Simulation summary

Compound; Case; Method; Total net spin on carbon atoms [electrons]; Total net spin on silicon atoms [electrons]
4H-silicon carbide; (Va_C + Va_Si) complex, 4H crystal, complex on hexagonal (h) carbon and cubic (k) silicon sites, Q = -3, electron spin 1/2, roughly Cs geometry; DD-PBE0 on HSE06 geometries; 0.27; 0.73